Within MACE-MPA-0+D3(BJ) (machine-learned potential), Cu<sub>3</sub>Ga<sub>2</sub>LaO<sub>6</sub> (C2/m, no. 12) (remark: doubtful: the cell and its end members may not have kept one structure) is found to have a mixing enthalpy with respect to R-3m LaCuO<sub>2</sub> and R-3m GaCuO<sub>2</sub> of 94.17 meV per atom. Within vdW-DF-cx, Cu<sub>3</sub>GaLa<sub>2</sub>O<sub>6</sub> (C2/m, no. 12) (remark: doubtful: the cell and its end members may not have kept one structure) is found to have a mixing enthalpy with respect to R-3m LaCuO<sub>2</sub> and R-3m GaCuO<sub>2</sub> of 97.14 meV per atom.